DFT results

NbWGe2Si2 (C2/m) was studied in DFT-r2SCAN, where its lattice constant a equals 8.765 Å, its lattice constant b equals 3.299 Å, its lattice constant c equals 6.609 Å, its density equals 8.950 g/cm³, its mean distance to the nearest neighbour equals 2.668 Å and its β of the conventional cell equals 111.8 °. The Vac_S (q = 0) defect in Ti4SiC2S (#187) (32-atom cell, μ_i = μ_i(pure element)) was studied in DFT-HSE06 (remark: doubtful: it includes the strain energy of another functional's geometry), where its formation energy equals 3.74 eV. Within DFT-PBEsol, the Hf_Sc defect in Y5Sc4In4 (#2) (1 out of 8) is found to have a density of states within about 0.4 eV of the Fermi level of 1.089 states/eV per atom. Sc substituting for Ta in TaTe4 (C2/c) (1 in 6) was studied in DFT-HSE06 (remark: doubtful), where its substitution energy equals -2.11 eV. Sb substituting for Ir in NiAs-type IrSn (P63/mmc) (16.7% Sb) was studied in DFT (LDA), where its density of states within about 0.4 eV of the Fermi level equals 0.487 states/eV per atom. The Vac_C (q = 0) defect (site 1 of 6) in GeSi3C3Sn (#1) (32-atom host supercell) was studied in optB86b-vdW, where its density of states within about 0.4 eV of the Fermi level equals 0.159 states/eV per atom. NiSe2V2O10 (#2) was studied in DFT-r2SCAN, where its lattice constant a equals 4.856 Å, its lattice constant b equals 6.299 Å and its lattice constant c equals 6.534 Å. The Br_S defect in BaAgSF (#129) (1 out of 8) was studied in DFT-r2SCAN, where its lattice constant a equals 4.316 Å, its lattice constant c equals 9.408 Å, its mean distance from the doped site to its 4 nearest neighbours equals 3.223 Å and its change in volume per atom equals 3.828 %. Within DFT-HSE06, the Vac_Pd (q = 0) defect (13-fold site) in Pd3Ag2Al (#12) (36-atom cell, μ_i = μ_i(pure element)) (remark: doubtful: it includes the strain energy of another functional's geometry) is found to have a formation energy of 1.59 eV. Within B3LYP, Bi4Te4SO (#10) (remark: doubtful: it includes the strain energy of another functional's geometry) is found to have an energy of mixing from Bi2Te2S and Bi2Te2O in the R-3m structure of 26.10 meV/atom. Within DFT-r2SCAN, the Nb_Sn (q = 0) defect (4-fold site) in Nb4Pt5Sn5 (#82) (28-atom host supercell) is found to have a mean outward shift of the defect site's first shell of neighbours of -0.109 Å and a largest shift of a host atom of 0.157 Å. The (001) face of Sn2HgBi2 (#2) (t_film = 17.2 Å) was studied in DFT (LDA), where its surface energy equals 0.61 J/m².